DFT results

- BiAlO3 (R3m): rSCAN calculated energy gap 0.81 eV
- La3YO6 (Cm): PBEsol calculated energy gap 3.84 eV